Simulation summary

Compound	System	Method	Remark	Result
bare TiN(100)	ordered monolayer of the carboxylic acid C11H5F17O2 (R-COOH → RCOO* + ½ H2, R = 1H,1H,2H,2H-perfluorodecyl), 3.74 molecules per nm², 2 per cell	r2SCAN+rVV10 on rev-vdW-DF2 geometries	not checked against measurements	reaction energy per molecule (from the uncoated surface and the gas, negative if favourable) -3.33 eV; work function of the uncoated surface 2.80 eV
clean copper (111) surface	ordered monolayer of the carboxylic acid C12H22O2 (R-COOH → RCOO* + ½ H2, R = undec-10-enyl), 5.21 × 10¹⁴ molecules/cm², 2 per cell	BEEF-vdW on rev-vdW-DF2 geometries	not checked against measurements	reaction energy per molecule (from the uncoated surface and the gas, negative if favourable) -0.97 eV; work function of the uncoated surface 4.99 eV
adsorbate-free α-Al2O3(0001)	ordered monolayer of the phosphonic acid C18H39O3P (R-PO(OH)2 → RPO3H* + H*, R = octadecyl, H* on a surface anion), 5.11 × 10¹⁴ molecules/cm², 1 per cell	r2SCAN+rVV10 on rev-vdW-DF2 geometries	not checked against measurements; protons moved, so the layer isn't quite the equation's product; includes a rearrangement of the surface	reaction energy per molecule (from the uncoated surface and the gas, negative if favourable) -5.06 eV
clean tungsten (110) surface	ordered monolayer of the thiol C8H18S (R-SH → RS* + ½ H2, R = octyl), 4.72 × 10¹⁴ molecules/cm², 1 per cell	optB88-vdW on rev-vdW-DF2 geometries	not checked against measurements	reaction energy per molecule (from the uncoated surface and the gas, negative if favourable) -3.13 eV
pristine (-111) facet of monoclinic-phase ZrO2	ordered monolayer of the carboxylic acid C5H10O2 (R-COOH → RCOO* + H*, R = butyl, H* on a surface anion), 2.25 × 10¹⁴ molecules/cm², 1 per cell	optB88-vdW on rev-vdW-DF2 geometries	not checked against measurements	reaction energy per molecule (from the uncoated surface and the gas, negative if favourable) -2.94 eV
bare Ru(0001)	ordered monolayer of the thiol C11H25NS (R-SH → RS* + ½ H2, R = 11-aminoundecyl), 4.54 molecules per nm², 2 per cell	BEEF-vdW on rev-vdW-DF2 geometries	not checked against measurements	reaction energy per molecule (from the uncoated surface and the gas, negative if favourable) -2.49 eV; work function of the uncoated surface 5.23 eV
α-cristobalite SiO2(101) with 4.9 single silanols per nm²	ordered monolayer of the silanetriol C11H26O3Si (O-H* + R-Si(OH)3 → O-Si(OH)2R* + H2O, R = undecyl), 4.9 molecules per nm², 2 per cell	optB88-vdW on rev-vdW-DF2 geometries	not checked against measurements; the silanes aren't cross-linked	reaction energy per molecule (from the uncoated surface and the gas, negative if favourable) -1.97 eV
clean cobalt (0001) surface	ordered monolayer of the phosphonic acid C11H23O3P (R-PO(OH)2 → RPO3H* + ½ H2, R = undec-10-enyl), 3.81 × 10¹⁴ molecules/cm², 1 per cell	rev-vdW-DF2	not checked against measurements	reaction energy per molecule (from the uncoated surface and the gas, negative if favourable) -2.44 eV; reaction energy per area (from the uncoated surface and the gas, negative if favourable) -9.3 eV/nm²; work function of the uncoated surface 5.22 eV
H-passivated Si(100)-2×1 surface with H–Si–Si–H dimers	ordered monolayer of the alkene C12H7F17 (Si-H* + R-CH=CH2 → Si-CH2CH2R*, R = 1H,1H,2H,2H-perfluorodecyl), 2.26 × 10¹⁴ molecules/cm², 2 per cell	r2SCAN+rVV10 on rev-vdW-DF2 geometries	not checked against measurements	reaction energy per molecule (from the uncoated surface and the gas, negative if favourable) -2.29 eV
bare (101) surface of anatase TiO2	ordered monolayer of the amine C4H11N (R-NH2 → RNH2*, R = butyl), 2.58 × 10¹⁴ molecules/cm², 1 per cell	rev-vdW-DF2	not checked against measurements	reaction energy per molecule (from the uncoated surface and the gas, negative if favourable) -1.49 eV; reaction energy per area (from the uncoated surface and the gas, negative if favourable) -3.9 eV/nm²
pristine (-111) facet of monoclinic-phase HfO2	ordered monolayer of the carboxylic acid C13H10O2 (R-COOH → RCOO* + H*, R = biphenyl-4-yl, H* on a surface anion), 4.58 × 10¹⁴ molecules/cm², 2 per cell	BEEF-vdW on rev-vdW-DF2 geometries	not checked against measurements	reaction energy per molecule (from the uncoated surface and the gas, negative if favourable) -2.12 eV
pristine Cu2O(111)	ordered monolayer of the thiol C12H10S (R-SH → RS* + H*, R = biphenyl-4-yl, H* on a surface anion), 3.23 × 10¹⁴ molecules/cm², 1 per cell	optB88-vdW on rev-vdW-DF2 geometries	not checked against measurements; a non-stoichiometric surface may be more stable; includes a rearrangement of the surface	reaction energy per molecule (from the uncoated surface and the gas, negative if favourable) -2.82 eV
clean silver (111) surface	ordered monolayer of the carboxylic acid C5H10O2 (R-COOH → RCOO* + ½ H2, R = butyl), 4.63 × 10¹⁴ molecules/cm², 1 per cell	BEEF-vdW on rev-vdW-DF2 geometries	not checked against measurements	reaction energy per molecule (from the uncoated surface and the gas, negative if favourable) -0.24 eV; work function of the uncoated surface 4.64 eV
clean molybdenum (110) surface	ordered monolayer of the thiol C11H24S (R-SH → RS* + ½ H2, R = undecyl), 3.58 × 10¹⁴ molecules/cm², 1 per cell	r2SCAN+rVV10 on rev-vdW-DF2 geometries	not checked against measurements	reaction energy per molecule (from the uncoated surface and the gas, negative if favourable) -3.53 eV; work function of the uncoated surface 4.76 eV
bare rutile SnO2(110)	ordered monolayer of the thiol C18H38S (R-SH → RS* + H*, R = octadecyl, H* on a surface anion), 3.11 × 10¹⁴ molecules/cm², 2 per cell	rev-vdW-DF2	not checked against measurements; sensitive to the slab's thickness	reaction energy per molecule (from the uncoated surface and the gas, negative if favourable) -3.25 eV; reaction energy per area (from the uncoated surface and the gas, negative if favourable) -10.1 eV/nm²